{"compound": "CdSnSb2", "system": "(110)-oriented film, ~14 Å thick, outermost Sb replaced by P", "method": "PBEsol", "mean distance to the nearest neighbour [Å]": 2.704, "height between the outermost atoms [Å]": 11.74, "distance from a replaced site to the nearest atom of the rest of the film [Å]": 2.456}
{"compound": "La4ZnAl2", "space_group": "R-3m, no. 166", "system": "(10-11) face, d_slab = 8.9 Å", "method": "r2SCAN", "mean distance to the nearest neighbour [Å]": 3.114, "distance between the film's outermost nuclei [Å]": 7.508, "shortest distance between two atoms [Å]": 3.084}
{"compound": "Zn4Al3", "space_group": "P63/m", "system": "(0001) surface, 6.9 Å film", "method": "r2SCAN", "mean distance to the nearest neighbour [Å]": 2.729, "distance between the film's outermost nuclei [Å]": 4.659, "shortest distance between two atoms [Å]": 2.727}
{"compound": "Mn2Fe3", "space_group": "C2/m, no. 12", "system": "(100) face, d_slab = 5.7 Å", "method": "PBEsol", "mean distance to the nearest neighbour [Å]": 2.345, "distance between the film's outermost nuclei [Å]": 4.443, "shortest distance between two atoms [Å]": 2.313}
{"compound": "Pb5S3Se2", "space_group": "I4/mmm, no. 139", "system": "(110) face, d_slab = 9.0 Å", "method": "HSE06", "mean distance to the nearest neighbour [Å]": 2.914, "distance between the film's outermost nuclei [Å]": 6.010, "shortest distance between two atoms [Å]": 2.851}
{"compound": "Ca3PdZn8", "space_group": "C2/m, no. 12", "system": "(100) face, d_slab = 13.1 Å", "method": "r2SCAN", "mean distance to the nearest neighbour [Å]": 2.716, "distance between the film's outermost nuclei [Å]": 11.80, "shortest distance between two atoms [Å]": 2.489}
{"compound": "EuTiO3Cl", "space_group": "C2/m, no. 12", "system": "(100) face, d_slab = 9.3 Å", "method": "PBEsol", "mean distance to the nearest neighbour [Å]": 2.063, "distance between the film's outermost nuclei [Å]": 8.648, "shortest distance between two atoms [Å]": 1.779}
{"compound": "W2S3Te", "space_group": "P2/m, no. 10", "system": "2D sheet, layer count 1", "method": "HSE06+D3", "mean distance to the nearest neighbour [Å]": 2.441, "height between the outermost atoms [Å]": 3.485, "lattice constant a [Å]": 3.233, "lattice constant b [Å]": 5.559}
{"compound": "Hf2CSe", "space_group": "P63/mmc, no. 194", "system": "(11-20) face, d_slab = 5.1 Å", "method": "r2SCAN", "mean distance to the nearest neighbour [Å]": 2.339, "distance between the film's outermost nuclei [Å]": 4.188, "shortest distance between two atoms [Å]": 2.172}
{"compound": "CuCd2InS4", "space_group": "I-42m", "system": "(100) surface, 5.6 Å film", "method": "r2SCAN", "mean distance to the nearest neighbour [Å]": 2.386, "distance between the film's outermost nuclei [Å]": 5.527, "shortest distance between two atoms [Å]": 2.141}
{"compound": "AgIn3", "space_group": "P-6m2", "system": "(11-20) surface, 9.7 Å film", "method": "r2SCAN", "mean distance to the nearest neighbour [Å]": 2.956, "distance between the film's outermost nuclei [Å]": 8.153, "shortest distance between two atoms [Å]": 2.810}
{"compound": "double perovskite Ca2FeOsO6", "system": "(010) face, d_slab = 8.3 Å", "method": "r2SCAN", "mean distance to the nearest neighbour [Å]": 1.985, "distance between the film's outermost nuclei [Å]": 7.476, "shortest distance between two atoms [Å]": 1.791}
{"compound": "RhNiAl2", "system": "(110)-oriented film, ~12 Å thick, outermost Al replaced by Ga", "method": "PBEsol", "mean distance to the nearest neighbour [Å]": 2.484, "height between the outermost atoms [Å]": 10.67, "distance from a replaced site to the nearest atom of the rest of the film [Å]": 2.535}
{"compound": "AgAl6", "space_group": "R-3m", "system": "(11-20) surface, 5.7 Å film", "method": "r2SCAN", "mean distance to the nearest neighbour [Å]": 2.732, "distance between the film's outermost nuclei [Å]": 4.250, "shortest distance between two atoms [Å]": 2.680}
{"compound": "YNi2SiP", "space_group": "I4mm, no. 107", "system": "(100) face, d_slab = 7.7 Å", "method": "r2SCAN", "mean distance to the nearest neighbour [Å]": 2.354, "distance between the film's outermost nuclei [Å]": 6.136, "shortest distance between two atoms [Å]": 2.175}
{"compound": "wolframite-type FeMoO4", "system": "(110) face, d_slab = 3.6 Å", "method": "PBEsol", "mean distance to the nearest neighbour [Å]": 1.838, "distance between the film's outermost nuclei [Å]": 2.212, "shortest distance between two atoms [Å]": 1.799}